Calculated properties

At the r2SCAN+U level, CdNpVO6 (C2/c) shows an electric field gradient V_zz at Cd of -10.5 ×10²¹ V/m², an asymmetry parameter of the electric field gradient at Cd of 0.84, an electric field gradient V_zz at V of -7.15 ×10²¹ V/m², an asymmetry parameter of the electric field gradient at V of 0.32, an unsigned quadrupole coupling constant (QCC) of V of 8.99 MHz and a frequency of the uppermost V NQR line of 1.91 MHz.

According to r2SCAN+U, Fe3O2F2 (Pmma) has an electric field gradient V_zz at O of -1.02 ×10²¹ V/m², an asymmetry parameter of the electric field gradient at O of 0.98, an unsigned quadrupole coupling constant (QCC) of O of 0.634 MHz and a frequency of the uppermost O NQR line of 0.168 MHz.

According to r2SCAN+rVV10, RbKRuCl6 (P312) has an electric field gradient V_zz at Rb of 0.37 ×10²¹ V/m², an asymmetry parameter of the electric field gradient at Rb of 0.43, an unsigned quadrupole coupling constant (QCC) of Rb of 1.19 MHz, a frequency of the uppermost Rb NQR line of 0.612 MHz, an electric field gradient V_zz at K of 1.68 ×10²¹ V/m² and an asymmetry parameter of the electric field gradient at K of 0.02.

At the r2SCAN+rVV10 level, BaSr2S3 (P-3m1) shows an electric field gradient V_zz at Ba of -3.80 ×10²¹ V/m², an asymmetry parameter of the electric field gradient at Ba of 0.00, an unsigned quadrupole coupling constant (QCC) of Ba of 21.7 MHz, a frequency of the uppermost Ba NQR line of 10.9 MHz, an electric field gradient V_zz at Sr of 0.76 ×10²¹ V/m² and an asymmetry parameter of the electric field gradient at Sr of 0.00.